Formula, Symmetry, System, Method, Remark, Result, measured
trigonal ordered In0.5Sc0.5N, P3m1, -, PBE, -, ΔH_f -0.79 eV per atom, -
rhombohedral LaGaO3, -, -0.75% (0001) biaxial strain, PBE, -, calculated E_gap 3.90 eV, "unstrained LaGaO3 (orthorhombic perovskite, Pnma): band gap 4.4 eV"
w-AlN, -, uniaxial strain ∥ [0001]: -0.8%, PBE, -, calculated E_gap 3.99 eV, "unstrained AlN (hexagonal, P63mc): band gap 6.3 eV"
inverse spinel MgGa2O4, Imma, -, PBE, -, bulk modulus K 170 GPa, "MgGa2O4 (spinel, Fd-3m): bulk modulus 192 GPa (single crystal, 298 K, derived from measured elastic stiffnesses)"
MnFePt6, P4/mmm, -, PET-OMat-S (machine-learned potential), -, lowest optical-branch frequency at the BZ center (negative for an imaginary mode) 75.82 cm-1, -
trigonal ordered YGa0.5Al0.5N2, P3m1, 3 GPa, RPBE, -, calculated E_gap 1.30 eV, -
orthorhombic ordered W0.25Mo0.75S2, Imm2, "-2.25% biaxial strain in (010), no Poisson relaxation", PBE+D3(BJ), -, calculated E_gap 0.80 eV, -
cubic ordered In0.75Ga0.25P, P-43m, -1% (001) biaxial strain, GLLB-SC, -, orientationally averaged effective hole mass (harmonic average) 0.213 m_e, -
GeS, -, 2D form, PBE, -, average nearest-neighbor distance 2.424 Å; thickness d from the bottommost to the topmost atom 2.564 Å; unit-cell edge length a 3.654 Å; lattice constant b 4.469 Å; average of the 3 shortest interatomic distances from the S site 2.453 Å, -
rhombohedral Cu3TaSe3S, R3m, +1.5% (11-20) biaxial strain, PBEsol, doubtful, (11-20) out-of-plane strain -0.924 %, -
PtNi3Si4, Pm, -, r2SCAN, doubtful: it includes the strain energy of another functional's geometry, ΔH_f -0.52 eV per atom, -
monoclinic ordered Hf0.25Zr0.25Ti0.5O2, Pm, uniaxial strain ∥ [001]: -1%, RPBE, -, conduction-band effective mass 1.00 m_e, -